First-principles data

Task: estimate the optPBE-vdW result for the InAl3AsSb3(010) surface (Cm) (thickness t = 6.5 Å).
Answer: ionization potential (IP) 5.14 eV

Q: What does r2SCAN meta-GGA give for ZrTi2Fe2Cu (I4mm)?
A: The heat of formation is -0.09 eV atom⁻¹.

Task: estimate the optB88-vdW result for a neutral Ge-on-Ni antisite in Pt2Ni2GeSi (P4mm) (24-atom cell).
Answer: DOS within ~0.4 eV of EF 0.411 states/eV per atom

Q: What does TM give for the (110) surface of SrHfPd2 (P4/mmm) (4.8 Å film)?
A: The vacuum work function is 2.95 eV.

Q: What does HSE06 hybrid DFT give for La3PdPt3Ga4 (Imm2)?
A: The heat of formation is -1.08 eV atom⁻¹.

Task: estimate the WC result for a neutral Si vacancy in Ni3ZnSi2 (P6/mmm) (36-atom cell, from the pure elements) (remark: doubtful: it includes the strain energy of another functional's geometry).
Answer: formation energy 3.09 eV

Q: What does r2SCAN meta-GGA give for TiMoGe (Pnma)?
A: The heat of formation is -0.51 eV atom⁻¹.

Q: What does PBEsol+DMFT give for O_F (site 3 of 3) in Ruddlesden-Popper K3Ni2F7 (1 out of 14) (remark: not the ground state)?
A: The largest screened d-shell local moment in the paramagnetic phase is 1.924 μB and the max. d-shell μ_inst is 1.943 μB.

Q: What does HSE06 hybrid DFT give for the ZrTiN(001) surface (C2/m) (thickness t = 14.8 Å)?
A: The vacuum work function is 3.76 eV.

Task: estimate the DFT (PBEsol) result for the Sn4PSe3(100) surface (I4/mmm) (thickness t = 11.6 Å).
Answer: vacuum work function 4.28 eV

Q: What does HSEsol give for TlPdF3 (Pm-3m)?
A: The DOS within ~0.4 eV of EF is 0.224 states/eV per atom.

Q: What does vdW-DF-cx give for C_Sn in α-Sn (Fd-3m) (1 out of 32) (remark: doubtful: it includes the strain energy of another functional's geometry)?
A: The substitution energy is 2.97 eV.

Task: estimate the r2SCAN meta-GGA result for La_Mo (site 1 of 2) in MoN (P63/mmc) (1 out of 16) (remark: doubtful: it includes the strain energy of another functional's geometry).
Answer: substitution energy 0.77 eV

Task: estimate the optB88-vdW result for neutral Mg_Sn in Mg4Ag3Sn (R-3m) (vs. pure elements, 32 atoms/cell) (remark: doubtful: it includes the strain energy of another functional's geometry).
Answer: formation energy 0.26 eV

Task: estimate the r2SCAN meta-GGA result for Ba substituting for Y in YAlO3 (Pnma) (1 in 8).
Answer: calculated largest gap near EF 5.602 eV and calculated highest occupied to lowest unoccupied eigenvalue gap 0.000 eV

Task: estimate the mBEEF result for the GdTlTe2(11-20) surface (R-3m) (thickness t = 8.8 Å).
Answer: net magnetic moment μ 1.75 Bohr magnetons per atom

Task: estimate the r2SCAN+rVV10 result for Ti2MnSe4S2 (C2/m).
Answer: crystallographic density Dx 4.663 g/cm³, mean nearest-neighbour distance 2.432 angstrom, lattice parameter a 13.18 angstrom, b 3.495 angstrom, c lattice constant 8.693 angstrom and lattice parameter β (conventional cell) 109.3 °

Task: estimate the r2SCAN+rVV10 result for P_S in NiRh2S4 (I41/amd) (1 out of 16).
Answer: DOS within ~0.4 eV of EF 0.538 states/eV per atom

Q: What does HSE06 hybrid DFT give for Ag_Mg (next to 2 Cu, 2 La and 8 Mg) in Mg4LaCu (P-62m) (1 out of 24)?
A: The substitution energy is -0.15 eV.

Task: estimate the HSE06 hybrid DFT result for neutral V_Cu in CuGe2P3 (Imm2) (vs. pure elements, 30 atoms/cell) (remark: doubtful: it includes the strain energy of another functional's geometry).
Answer: formation energy 1.56 eV

Task: estimate the DFT (PBEsol) result for La_Ba in C14 Laves phase BaMg2 (1 out of 12).
Answer: substitution energy 0.25 eV

Q: What does WC give for As_Li in ferroelectric LiTaO3 (R3c) (1 out of 8)?
A: The calculated largest gap near EF is 2.004 eV and the calculated highest occupied to lowest unoccupied eigenvalue gap is 0.828 eV.
Experimentally, undoped LiTaO3 (R3c) has a band gap of 4.7 eV.

Q: What does HISS give for the (110) surface of Y3Au2Ga (P4/mmm) (5.0 Å film)?
A: The vacuum work function is 3.41 eV.

Task: estimate the r2SCAN meta-GGA result for neutral V_In (6-fold site) in CdInGaO4 (Cm) (vs. pure elements, 28 atoms/cell).
Answer: formation energy 8.37 eV